{"compound": "half-Heusler MgNiSb(110) surface", "system": "non-spin-polarized", "method": "r2SCAN", "work function [eV]": 4.26}
{"compound": "Sc₅SiTe₅(101) surface", "space_group": "C2/m", "method": "r2SCAN+rVV10", "work function [eV]": 4.06}
{"compound": "V₈Co(101̄1) surface", "space_group": "R3̄", "method": "r2SCAN", "work function [eV]": 3.98}
{"compound": "ordered Ta₀.₅Nb₀.₅Tc(211) surface", "space_group": "Fm3̄m", "method": "r2SCAN", "work function [eV]": 3.85}
{"compound": "WMn₂B₄(110) surface", "space_group": "Immm", "method": "r2SCAN", "work function [eV]": 4.73}
{"compound": "Cu₉S₅(011̄5) surface", "space_group": "R3̄m", "method": "PBEsol", "work function [eV]": 4.90}
{"compound": "Zr₂Co₂Zn(111) surface", "space_group": "P4/mbm", "method": "r2SCAN", "work function [eV]": 3.87}
{"compound": "TiMnPt₂(102) surface", "space_group": "P4/mmm", "method": "r2SCAN", "work function [eV]": 4.38}
{"compound": "SrCuBi", "space_group": "P63/mmc", "system": "(10-12) surface", "method": "r2SCAN", "work function [eV]": 3.43}
{"compound": "FeGe", "space_group": "C2/m", "system": "(31-2) surface", "method": "r2SCAN", "work function [eV]": 4.58}
{"compound": "Fe₄Ni(115) surface", "space_group": "Fmmm", "method": "r2SCAN", "work function [eV]": 4.86}
{"compound": "Nb3Al2", "space_group": "P4/mbm", "system": "(110) surface", "method": "r2SCAN", "work function [eV]": 3.61}
{"compound": "AlB2-type magnesium diboride(101̄1) surface", "method": "r2SCAN", "work function [eV]": 3.55}
{"compound": "Ca₂Al₃Si(112̄3) surface", "space_group": "R3̄m", "method": "r2SCAN", "work function [eV]": 3.34}
{"compound": "ErIrIn", "space_group": "P-62m", "system": "(10-10) surface", "method": "r2SCAN", "work function [eV]": 3.38}
{"compound": "Ba₂Rh₃Sn₅(021) surface", "space_group": "Ibam", "method": "r2SCAN", "work function [eV]": 3.61}
{"compound": "La2Rh2Sn", "space_group": "C2/c", "system": "(101) surface", "method": "r2SCAN", "work function [eV]": 3.27}
{"compound": "A15 Ta₃Sn(111) surface", "method": "r2SCAN", "work function [eV]": 4.10}
{"compound": "CuHgTe₂(100) surface", "space_group": "I4̄2d", "method": "r2SCAN+rVV10", "work function [eV]": 4.98}
{"compound": "MnVTe₃(101̄) surface", "space_group": "P2₁/m", "method": "r2SCAN", "work function [eV]": 5.04}
{"compound": "TaRe(211) surface", "space_group": "Pm3̄m", "method": "r2SCAN", "work function [eV]": 4.11}
{"compound": "FeGa", "space_group": "R-3m", "system": "(11-20) surface", "method": "r2SCAN", "work function [eV]": 4.61}
{"compound": "D03 Fe₃Ga(331) surface", "method": "r2SCAN", "work function [eV]": 4.32}
{"compound": "Ti₂Cu₃(110) surface", "space_group": "P4/nmm", "method": "PBEsol", "work function [eV]": 4.51}